crystal	space group	experimental value	theory	result
rock-salt ZrS	Fm-3m	-	DFT (r2SCAN)	density 5.75 g/cm³; states at Fermi level 0.663 per eV per atom
NaSn$_{2}$As$_{2}$	R$\bar{3}$m	-	DFT (r2SCAN)	density 5.23 g/cm³; energy above competing phases -12 meV/atom; states at Fermi level 0.30 per eV per atom
Zn5Se4I2	P-4m2	-	optB86b-vdW	density 5.12 g/cm³; energy above competing phases 3 meV/atom
WOBrCl	C2/m	-	r2SCAN+rVV10	density 6.52 g/cm³; energy above competing phases 0 meV/atom; cohesive energy 4.86 eV/atom; states at Fermi level 0.26 per eV per atom
PbCl2-type SnCl$_{2}$	-	density = 3.95 g/cm³ (orthorhombic, 298 K)	rev-vdW-DF2	density 3.91 g/cm³
V2In7C	R-3m	-	DFT (r2SCAN)	density 7.34 g/cm³; cohesive energy 3.51 eV/atom; states at Fermi level 0.46 per eV per atom
CaMg$_{5}$Pd$_{2}$	Amm2	-	DFT (r2SCAN)	density 3.63 g/cm³; cohesive energy 2.77 eV/atom; states at Fermi level 0.459 per eV per atom
YRuB2	Pnma	-	DFT (r2SCAN)	density 7.06 g/cm³; energy above competing phases 2 meV/atom; cohesive energy 6.35 eV/atom; states at Fermi level 0.63 per eV per atom
Ca$_{2}$BiVO$_{6}$	Cmc2$_{1}$	-	DFT (r2SCAN)	density 4.93 g/cm³; cohesive energy 5.52 eV/atom
ZrSeS$_{2}$	P2$_{1}$/m	-	r2SCAN+rVV10	density 4.49 g/cm³; energy above competing phases -4 meV/atom; cohesive energy 5.10 eV/atom
NaCuIn$_{2}$S$_{4}$	I$\bar{4}$2m	-	DFT (r2SCAN)	density 3.89 g/cm³; energy above competing phases 53 meV/atom
NaCa2Cu6Ge6	I4/mmm	-	DFT (PBEsol)	density 6.03 g/cm³; states at Fermi level 0.32 per eV per atom